- YIrF7 [No. 14]: r²SCAN mean Bader charge (Y) 2.45 e, mean Bader charge (Ir) 2.24 e, mean Bader charge (F) -0.67 e
- Cs3MnF5 [No. 140]: r2SCAN+U mean Bader charge (Cs) 0.91 e, mean Bader charge (Mn) 1.55 e, mean Bader charge (F) -0.85 e
- Pb2NiPdO6 [No. 146]: r2SCAN+U mean Bader charge (Pb) 1.74 e, mean Bader charge (Ni) 1.37 e, mean Bader charge (Pd) 1.45 e, mean Bader charge (O) -1.05 e
- CaPt3In2 [No. 191]: r²SCAN mean Bader charge (Ca) 1.48 e, mean Bader charge (Pt) -0.88 e, mean Bader charge (In) 0.57 e
- La3RuPt [No. 62]: r²SCAN mean Bader charge (La) 1.16 e, mean Bader charge (Ru) -1.52 e, mean Bader charge (Pt) -1.97 e
- Nd3S2Cl5 [No. 14]: r2SCAN+rVV10 mean Bader charge (Nd) 2.08 e, mean Bader charge (S) -1.24 e, mean Bader charge (Cl) -0.75 e
- MgCu5Ga2 [No. 123]: r²SCAN mean Bader charge (Mg) 1.60 e, mean Bader charge (Cu) -0.29 e, mean Bader charge (Ga) -0.07 e
- C18H26N2O10P2 [No. 2]: r2SCAN+rVV10 mean Bader charge (C) 0.22 e, mean Bader charge (H) 0.22 e, mean Bader charge (P) 3.65 e, mean Bader charge (O) -1.41 e, mean Bader charge (N) -1.38 e
- FrRbTiSe3 [C2/m]: r2SCAN+rVV10 mean Bader charge (Fr) 0.81 e, mean Bader charge (Rb) 0.82 e, mean Bader charge (Ti) 1.67 e, mean Bader charge (Se) -1.10 e
- CsBe2Br5 [No. 5]: r2SCAN+rVV10 mean Bader charge (Cs) 0.86 e, mean Bader charge (Be) 1.69 e, mean Bader charge (Br) -0.85 e
- K2AmF6 [No. 71]: r²SCAN mean Bader charge (K) 0.90 e, mean Bader charge (Am) 2.68 e, mean Bader charge (F) -0.75 e
- Y2Rh3Al5 [Cmc21]: r²SCAN mean Bader charge (Y) 1.63 e, mean Bader charge (Rh) -3.21 e, mean Bader charge (Al) 1.27 e